Computed values

At the r²SCAN+U+rVV10 level, monoclinic CsTlCoCl4 (cesium thallium cobalt chloride) (P21/m) shows a volume of 29.7 Å³/atom.
According to r²SCAN+U, BaNi(SeO3)2 (Pnma) has a max. atomic-sphere spin moment ms of 1.72 μ_B and an E(best non-AM order) − E(best AM order) of -3.6 meV per magnetic atom.
According to r2SCAN meta-GGA, Rb2(O2)F6 (P1) has a m*h,∥c of 0.60 m0.
According to r²SCAN+U, monoclinic Ba2MnRuO6 (barium manganese ruthenium oxide) (C2/m) has a net magnetization of 0.10 Bohr magnetons per atom.
At the r2SCAN meta-GGA level, Y2SnS (R3m) shows a plasma frequency ωp of 4.06 eV, a root-mean-square Fermi velocity of 5.36 ×10⁵ m/s, an electrical resistivity times electron MFP of 16.7 ×10⁻¹⁶ Ω m², a minimum plasma frequency of 3.09 eV, a highest plasma frequency ωp in any direction of 4.46 eV and a figure of merit ρλ along the optimal transport axis of 14.3 ×10⁻¹⁶ Ω m².
At the r2SCAN meta-GGA level, monoclinic Ti-Nb-Pd compound Ti3NbPd (C2/m) shows a D(EF) of 1.13 per eV per atom.
At the r2SCAN meta-GGA level, Ti3Al3C5 (P63/mmc) shows a volume of 10.6 Å³/atom.
According to r2SCAN meta-GGA, orthorhombic Ta-Nb-W compound Ta5NbW6 (Immm) has a mean imaginary dielectric constant ε₂ due to interband transitions at wavelengths of 800 to 2500 nm of 21.
According to r2SCAN meta-GGA, triclinic Ag4TeSe2 (P1) has a heat of formation of -0.08 eV per atom.
According to HSE06 hybrid DFT, monoclinic EuZnB5O10 (P21/c) has a calculated VBM–CBM gap of 3.14 eV.
According to r2SCAN meta-GGA, BaCN2 (P3121) has an electron DOS mass mde of 1.6 m0, a conduction band effective density of states Nc at 300 K of 5.1e+19 per cm³, an energy separation to the next conduction band of 1.06 eV, a hole effective mass of 4.5 m0, a hole DOS effective mass of 8.5 m0 and a hole effective density of states (Nv) at 300 K of 6.2e+20 per cm³.
At the r2SCAN meta-GGA level, cubic CrMnCoGe (chromium manganese cobalt germanide) (F-43m) shows an ε″ (interband, 0.5 eV) of 5.8, an ε″ (interband, 0.75 eV) of 22, an ε″ (interband, 1 eV) of 37, an ε″ (interband, 1.25 eV) of 34, an ε″ (interband, 1.5 eV) of 25 and an ε″ (interband, 2 eV) of 28.
According to r²SCAN+SOC, trigonal AgBiCr2O8 (silver bismuth chromium oxide) (P-3m1) has a spin splitting ΔEVB of 0.00 meV, a spin-splitting coefficient αVB of 0.00 eV Å, a conduction-band spin splitting of 0.00 meV and a SOC-induced spin-splitting parameter α (conduction band) of 0.00 eV Å.
According to r2SCAN meta-GGA, orthorhombic Y-Ni-Ga compound Y3Ni4Ga4 (Immm) has a gallium 4p occupation number per atom of 2.4 and a gallium 4p band centre (filled states only, Fermi level at zero) of -2.79 eV.
At the r2SCAN meta-GGA level, Hf2PdZn3 (Fmmm) shows a λ at the reflectance dip of 740 nm and a reflectance at the dip of 54 %.
At the r2SCAN meta-GGA level, hexagonal UPH (P-6m2) shows a volume of 15.9 Å³/atom.